DFT results

With DFT (r2SCAN), we obtain for the (101) surface plane of Zr₅Ga₃ in I4/mcm, No. 140 (11.9 Å film) a work function of 3.7 eV.
With hybrid DFT (HSE06), we obtain for the (010) surface of Ag5SnSe6 in C2/m (11.6 Å film) a work function of 5.2 eV.
With hybrid DFT (HSE06), we obtain for the (110) surface plane of Fe₄Co₃PtNi₂ in P4mm, No. 99 (4.0 Å film) a work function of 4.7 eV.
Calculations on the (10-11) surface plane of Ti₂Au₂C in R-3m, No. 166 (10.5 Å film) with hybrid DFT (HSE06) yield a work function of 3.7 eV.
With hybrid DFT (HSE06), we obtain for a slab cut parallel to the (100) plane of Y₂IrSi₂ (about 13 Å thick (on the ordered crystal's own axes), with Lu for the outermost Y) a work function of 3.7 eV.
With DFT (PBEsol), we obtain for the (110) surface of TiRuIrAl in F-43m (6.4 Å film) a work function of 4.7 eV.
Calculations on the (100) surface plane of VW₃N₄ in Imm2, No. 44 (7.1 Å film) with r2SCAN+SOC yield a work function of 4.6 eV.
Calculations on the (10-10) surface plane of IrNi in R-3m, No. 166 (6.1 Å film) with hybrid DFT (HSE06) yield a work function of 5.0 eV.
With r2SCAN+D3(BJ)-ATM, we obtain for the (010) surface of V3Mo2Ru in Cmmm (12.8 Å film) a work function of 4.5 eV.
Calculations on the (11-20) surface plane of Co₂AgCu in R3m, No. 160 (5.2 Å film) with DFT (r2SCAN) yield a work function of 4.3 eV.
With BEEF-vdW, we obtain for the (110) surface plane of HfNbN₂ in Pbcm, No. 57 (8.0 Å film) a work function of 3.8 eV.
With HSE12, we obtain for the (010) surface plane of CrCoP in Pnma, No. 62 (3.5 Å film) (remark: doubtful) a work function of 4.6 eV.